Calculated properties

| crystal | symmetry | system | theory | remark | maximum power factor per unit relaxation time (PF/τ) at 300 K [×10¹⁰ W/(m K² s)] | maximum power factor per unit relaxation time (PF/τ) at 600 K [×10¹⁰ W/(m K² s)] | maximum power factor per unit relaxation time (PF/τ) at 900 K [×10¹⁰ W/(m K² s)] |
|---|---|---|---|---|---|---|---|
| CaAg2PdF6 | C2/m | conduction-band electrons | HSE06+SOC | The electrons are so heavy that they may hop rather than move in bands, which the calculation assumes | 11 | 9.7 | 7.8 |
| Hg2CdZnS4 | I-42m | free holes | HSE06+SOC | - | 13 | 42 | 73 |
| Cu2HgGeTe3S | Cm | free holes | r2SCAN+SOC | The undoped crystal's own electrons and holes change the coefficient by 10 μV/K or more up to 10²⁰ per cm³ at 300 K, up to 10²⁰ at 600 K and up to 10²⁰ at 900 K, and the second set's often at heavier doping and lower temperature too. Those values, of which some even have their sign reversed, hang on the overlap, and on giving electrons and holes the same relaxation time. r2SCAN can close a real gap. HSE06 gives these bands a gap of 0.27 eV | 7.0 | 25 | 45 |
| rhombohedral β-CuSCN | - | conduction-band electrons | r2SCAN+SOC | - | 31 | 67 | 89 |
| Ba5Sb3F | I4/mcm | conduction-band electrons | HSE06+SOC | - | 9.9 | 25 | 33 |
| Ge2OF4 | Cc | conduction-band electrons | HSE06+SOC | - | 6.8 | 15 | 22 |
| Sc2GeTe4 | C2/m | free holes | HSE06+SOC | - | 6.2 | 21 | 38 |
| Na2PdP2O7 | C2/c | conduction-band electrons | HSE06+SOC | The electrons are so heavy that they may hop rather than move in bands, which the calculation assumes | 8.6 | 8.7 | 7.9 |